- cubic Cd4TeSe3 [P-43m], Ho incorporated on the Cd sublattice, in the growth limit that most favours this defect: r²SCAN+rVV10 with HSE06 band edges (remark: further charges may be stable) E_form (E_F at midgap) 0.59 eV
- rhombohedral Y2ScInS6 [R3], F incorporated on the S sublattice, 9b site (0.04, 0.35, 0.77), under growth conditions most favorable to the defect: r²SCAN with HSE06 band edges E_form (E_F at midgap) 0.43 eV
- AgCuCdSiSe4 [I-4], N on Se's site, in the growth that favours it most: r²SCAN with HSE06 band edges (remark: further charges may be stable) E_form (E_F at midgap) 2.98 eV
- hexagonal SrAgP [P6_3/mmc], interstitial Ag, in the growth limit that most favours this defect: r²SCAN with HSE06 band edges (remark: further charges may be stable) E_form (E_F at midgap) 2.46 eV
- K2GeSe3 [P-1], Br on Se's site, site 2i at 0.37 0.81 0.92, in the growth that favours it most: r²SCAN+rVV10 with HSE06 band edges E_form (E_F at midgap) 1.07 eV
- orthorhombic LaScO3 [Pnma], Zr on La's site, in the growth that favours it most: r²SCAN with HSE06 band edges E_form (E_F at midgap) -0.15 eV
- hexagonal W3Te2Se4 [P-6m2], F incorporated on the Te sublattice, in the growth limit that most favours this defect: r²SCAN+rVV10 with HSE06 band edges E_form (E_F at midgap) 1.18 eV
- orthorhombic Ba3Sc(CO3)F7 [Cmcm], H interstitial, in the growth limit that most favours this defect: r²SCAN with HSE06 band edges E_form (E_F at midgap) 1.71 eV